formula & symmetry & functional & result \\
\hline
Ca$_3$Sc$_2$Si$_3$O$_{12}$ garnet & - & r²SCAN shifted to the HSE06 gap & direct absorption onset at α = 10 μm⁻¹ 7.27 eV; 589 nm absorption coefficient due to k-conserving transitions 0.00 per μm; photovoltaic efficiency limit of a 0.5 μm film from direct optical transitions 0.0 % \\
F6 Fr2 Na1 Sb1 & Fm$\bar{3}$m & r²SCAN shifted to the HSE06 gap & direct absorption onset at α = 10 μm⁻¹ 5.66 eV; 589 nm absorption coefficient due to k-conserving transitions 0.00 per μm; photovoltaic efficiency limit of a 0.5 μm film from direct optical transitions 0.0 % \\
ordered ZrBr$_{0.5}$Cl$_{2.5}$ & Amm2 & r²SCAN+rVV10 shifted to the HSE06 gap & direct absorption onset at α = 10 μm⁻¹ 1.45 eV; photovoltaic efficiency limit of a 0.5 μm film from direct optical transitions 25.8 % \\
vacancy-ordered double perovskite Cs2TeCl6 & Fm-3m & r²SCAN+rVV10 shifted to the HSE06 gap & direct absorption onset at α = 10 μm⁻¹ 3.59 eV; 589 nm absorption coefficient due to k-conserving transitions 0.00 per μm; photovoltaic efficiency limit of a 0.5 μm film from direct optical transitions 1.1 % \\